Calculated properties

Task: estimate the r2SCAN+rVV10 result for LaHfBi3 [Pbcm].
Answer: plasma frequency 3.72 eV, Fermi velocity v_F (rms) 6.55 ×10⁵ m/s, ρλ 26.6 ×10⁻¹⁶ Ω m², minimum plasma frequency 1.00 eV, maximum plasma frequency 4.83 eV and figure of merit ρλ along the optimal transport axis 17.3 ×10⁻¹⁶ Ω m²

Task: estimate the r²SCAN result for YNiPd [Imma].
Answer: plasma frequency 3.26 eV, Fermi velocity v_F (rms) 3.89 ×10⁵ m/s, ρλ 19.3 ×10⁻¹⁶ Ω m², minimum plasma frequency 3.23 eV, maximum plasma frequency 3.27 eV and figure of merit ρλ along the optimal transport axis 19.3 ×10⁻¹⁶ Ω m²

Task: estimate the r²SCAN result for Y12Ni6Sn [Im-3].
Answer: plasma frequency 1.75 eV, Fermi velocity v_F (rms) 1.83 ×10⁵ m/s, ρλ 32.3 ×10⁻¹⁶ Ω m² and degree of spin polarization of the current 1 %

Task: estimate the r²SCAN result for Hf4GeSiC2 [P-6m2].
Answer: plasma frequency 4.85 eV, Fermi velocity v_F (rms) 6.32 ×10⁵ m/s, ρλ 14.3 ×10⁻¹⁶ Ω m², minimum plasma frequency 4.24 eV, maximum plasma frequency 5.13 eV and figure of merit ρλ along the optimal transport axis 13.7 ×10⁻¹⁶ Ω m²

Q: What does r²SCAN give for CaSc3Ga4 [P4/mmm]?
A: The plasma frequency is 4.06 eV, the Fermi velocity v_F (rms) is 5.41 ×10⁵ m/s, the ρλ is 17.8 ×10⁻¹⁶ Ω m², the minimum plasma frequency is 4.03 eV, the maximum plasma frequency is 4.11 eV and the figure of merit ρλ along the optimal transport axis is 17.6 ×10⁻¹⁶ Ω m².

Task: estimate the r2SCAN+rVV10 result for La2ScSb3 [C2/m].
Answer: plasma frequency 1.67 eV, Fermi velocity v_F (rms) 5.43 ×10⁵ m/s, ρλ 96.9 ×10⁻¹⁶ Ω m², minimum plasma frequency 1.63 eV, maximum plasma frequency 1.71 eV and figure of merit ρλ along the optimal transport axis 93.1 ×10⁻¹⁶ Ω m²

Q: What does r²SCAN give for Ag4ZnIn7 [P-3m1]?
A: The plasma frequency is 7.21 eV, the Fermi velocity v_F (rms) is 11.4 ×10⁵ m/s, the ρλ is 11.3 ×10⁻¹⁶ Ω m², the minimum plasma frequency is 5.79 eV, the maximum plasma frequency is 7.83 eV and the figure of merit ρλ along the optimal transport axis is 9.76 ×10⁻¹⁶ Ω m².

Q: What does r²SCAN give for Ti2RuRh [Fm-3m]?
A: The plasma frequency is 4.58 eV, the Fermi velocity v_F (rms) is 3.71 ×10⁵ m/s and the ρλ is 9.28 ×10⁻¹⁶ Ω m².

Q: What does r²SCAN give for UGe2 [Cmmm]?
A: The plasma frequency is 2.45 eV, the Fermi velocity v_F (rms) is 3.01 ×10⁵ m/s, the ρλ is 27.1 ×10⁻¹⁶ Ω m², the minimum plasma frequency is 2.27 eV, the maximum plasma frequency is 2.64 eV and the figure of merit ρλ along the optimal transport axis is 23.4 ×10⁻¹⁶ Ω m².

Task: estimate the r²SCAN result for BaCaSi4 [Pbam].
Answer: plasma frequency 2.61 eV, Fermi velocity v_F (rms) 3.79 ×10⁵ m/s, ρλ 30.2 ×10⁻¹⁶ Ω m², minimum plasma frequency 1.81 eV, maximum plasma frequency 3.15 eV and figure of merit ρλ along the optimal transport axis 22.4 ×10⁻¹⁶ Ω m²

Q: What does r²SCAN give for PdAuBi2 [P-3m1]?
A: The plasma frequency is 6.18 eV, the Fermi velocity v_F (rms) is 9.41 ×10⁵ m/s, the ρλ is 12.7 ×10⁻¹⁶ Ω m², the minimum plasma frequency is 5.14 eV, the maximum plasma frequency is 6.64 eV and the figure of merit ρλ along the optimal transport axis is 11.3 ×10⁻¹⁶ Ω m².

Task: estimate the r²SCAN result for Ta2WMo [P4/mmm].
Answer: plasma frequency 7.84 eV, Fermi velocity v_F (rms) 7.45 ×10⁵ m/s and ρλ 6.84 ×10⁻¹⁶ Ω m²

Task: estimate the r2SCAN+rVV10 result for NiVTe4 [C2/m].
Answer: plasma frequency 2.67 eV, Fermi velocity v_F (rms) 4.26 ×10⁵ m/s, ρλ 31.5 ×10⁻¹⁶ Ω m², minimum plasma frequency 1.90 eV, maximum plasma frequency 3.29 eV and figure of merit ρλ along the optimal transport axis 20.7 ×10⁻¹⁶ Ω m²

Task: estimate the r²SCAN result for CdAm6Si2S14 [P3].
Answer: plasma frequency 0.24 eV, Fermi velocity v_F (rms) 0.39 ×10⁵ m/s, ρλ 377 ×10⁻¹⁶ Ω m², minimum plasma frequency 0.17 eV, maximum plasma frequency 0.34 eV and figure of merit ρλ along the optimal transport axis 218 ×10⁻¹⁶ Ω m²

Task: estimate the r²SCAN result for MgRh2B [Pmma].
Answer: plasma frequency 5.18 eV, Fermi velocity v_F (rms) 6.66 ×10⁵ m/s, ρλ 12.6 ×10⁻¹⁶ Ω m², minimum plasma frequency 4.48 eV, maximum plasma frequency 6.06 eV and figure of merit ρλ along the optimal transport axis 9.30 ×10⁻¹⁶ Ω m²

Task: estimate the r²SCAN result for Ba2NiIrIn4 [Amm2].
Answer: plasma frequency 3.47 eV, Fermi velocity v_F (rms) 4.86 ×10⁵ m/s, ρλ 20.8 ×10⁻¹⁶ Ω m², minimum plasma frequency 3.09 eV, maximum plasma frequency 3.85 eV and figure of merit ρλ along the optimal transport axis 17.4 ×10⁻¹⁶ Ω m²

Q: What does r²SCAN give for URu2Rh [P4/mmm]?
A: The plasma frequency is 5.59 eV, the Fermi velocity v_F (rms) is 5.21 ×10⁵ m/s, the ρλ is 8.64 ×10⁻¹⁶ Ω m², the minimum plasma frequency is 5.21 eV, the maximum plasma frequency is 5.78 eV and the figure of merit ρλ along the optimal transport axis is 7.98 ×10⁻¹⁶ Ω m².

Task: estimate the r²SCAN result for Cu3Si [Pm-3n].
Answer: plasma frequency 5.22 eV, Fermi velocity v_F (rms) 5.97 ×10⁵ m/s and ρλ 12.5 ×10⁻¹⁶ Ω m²

Task: estimate the r²SCAN result for Y3TiGa12 [P4/mmm].
Answer: plasma frequency 5.23 eV, Fermi velocity v_F (rms) 7.22 ×10⁵ m/s, ρλ 14.4 ×10⁻¹⁶ Ω m², minimum plasma frequency 4.76 eV, maximum plasma frequency 5.45 eV and figure of merit ρλ along the optimal transport axis 13.3 ×10⁻¹⁶ Ω m²

Q: What does r²SCAN give for Pd2MnAl [P4/mmm]?
A: The plasma frequency is 5.80 eV, the Fermi velocity v_F (rms) is 6.91 ×10⁵ m/s, the ρλ is 11.1 ×10⁻¹⁶ Ω m², the minimum plasma frequency is 3.94 eV, the maximum plasma frequency is 6.53 eV and the figure of merit ρλ along the optimal transport axis is 9.24 ×10⁻¹⁶ Ω m².

Q: What does r²SCAN give for Au2TaAl [P4mm]?
A: The plasma frequency is 5.35 eV, the Fermi velocity v_F (rms) is 8.64 ×10⁵ m/s, the ρλ is 15.4 ×10⁻¹⁶ Ω m², the minimum plasma frequency is 4.28 eV, the maximum plasma frequency is 5.81 eV and the figure of merit ρλ along the optimal transport axis is 13.3 ×10⁻¹⁶ Ω m².

Task: estimate the r²SCAN result for YPd2Ge [Pnma].
Answer: plasma frequency 2.34 eV, Fermi velocity v_F (rms) 3.41 ×10⁵ m/s, ρλ 32.9 ×10⁻¹⁶ Ω m², minimum plasma frequency 1.91 eV, maximum plasma frequency 2.80 eV and figure of merit ρλ along the optimal transport axis 23.7 ×10⁻¹⁶ Ω m²

Task: estimate the r²SCAN result for NdNi2Si2 [I4/mmm].
Answer: plasma frequency 4.88 eV, Fermi velocity v_F (rms) 4.80 ×10⁵ m/s, ρλ 11.0 ×10⁻¹⁶ Ω m², minimum plasma frequency 4.49 eV, maximum plasma frequency 5.57 eV and figure of merit ρλ along the optimal transport axis 9.45 ×10⁻¹⁶ Ω m²

Q: What does r²SCAN give for Ba5Ga3 [I4/mcm]?
A: The plasma frequency is 1.37 eV, the Fermi velocity v_F (rms) is 1.64 ×10⁵ m/s, the ρλ is 50.0 ×10⁻¹⁶ Ω m², the minimum plasma frequency is 1.20 eV, the maximum plasma frequency is 1.45 eV and the figure of merit ρλ along the optimal transport axis is 47.2 ×10⁻¹⁶ Ω m².

Task: estimate the r²SCAN result for Y2CuZn3Al4 [P-4m2].
Answer: plasma frequency 5.14 eV, Fermi velocity v_F (rms) 7.84 ×10⁵ m/s, ρλ 15.1 ×10⁻¹⁶ Ω m², minimum plasma frequency 4.91 eV, maximum plasma frequency 5.25 eV and figure of merit ρλ along the optimal transport axis 14.4 ×10⁻¹⁶ Ω m²

Q: What does r²SCAN give for Sc4Ge3 [I-43d]?
A: The plasma frequency is 0.75 eV, the Fermi velocity v_F (rms) is 2.10 ×10⁵ m/s and the ρλ is 247 ×10⁻¹⁶ Ω m².

Q: What does r²SCAN give for Cu5Au7Sn [Imm2]?
A: The plasma frequency is 5.11 eV, the Fermi velocity v_F (rms) is 7.49 ×10⁵ m/s, the ρλ is 15.1 ×10⁻¹⁶ Ω m², the minimum plasma frequency is 4.48 eV, the maximum plasma frequency is 5.49 eV and the figure of merit ρλ along the optimal transport axis is 13.3 ×10⁻¹⁶ Ω m².

Task: estimate the r2SCAN+rVV10 result for ordered Ta5Se0.5S1.5 [P4mm].
Answer: plasma frequency 3.30 eV, Fermi velocity v_F (rms) 4.10 ×10⁵ m/s, ρλ 21.1 ×10⁻¹⁶ Ω m², minimum plasma frequency 2.15 eV, maximum plasma frequency 3.74 eV and figure of merit ρλ along the optimal transport axis 16.3 ×10⁻¹⁶ Ω m²

Q: What does r²SCAN give for Ti6IrPt5 [C2/m]?
A: The plasma frequency is 4.24 eV, the Fermi velocity v_F (rms) is 4.25 ×10⁵ m/s, the ρλ is 12.7 ×10⁻¹⁶ Ω m², the minimum plasma frequency is 3.87 eV, the maximum plasma frequency is 4.54 eV and the figure of merit ρλ along the optimal transport axis is 11.3 ×10⁻¹⁶ Ω m².

Q: What does r²SCAN give for Hf4NiPt [I422]?
A: The plasma frequency is 2.05 eV, the Fermi velocity v_F (rms) is 2.14 ×10⁵ m/s, the ρλ is 27.7 ×10⁻¹⁶ Ω m², the minimum plasma frequency is 1.73 eV, the maximum plasma frequency is 2.59 eV and the figure of merit ρλ along the optimal transport axis is 20.3 ×10⁻¹⁶ Ω m².

Q: What does r²SCAN give for YGaSn2 [P4/mmm]?
A: The plasma frequency is 6.29 eV, the Fermi velocity v_F (rms) is 9.71 ×10⁵ m/s, the ρλ is 13.0 ×10⁻¹⁶ Ω m², the minimum plasma frequency is 5.17 eV, the maximum plasma frequency is 6.78 eV and the figure of merit ρλ along the optimal transport axis is 11.5 ×10⁻¹⁶ Ω m².

Task: estimate the r²SCAN result for La2Ir5B2 [R-3m].
Answer: plasma frequency 2.74 eV, Fermi velocity v_F (rms) 4.00 ×10⁵ m/s, ρλ 28.5 ×10⁻¹⁶ Ω m², minimum plasma frequency 2.47 eV, maximum plasma frequency 3.20 eV and figure of merit ρλ along the optimal transport axis 22.8 ×10⁻¹⁶ Ω m²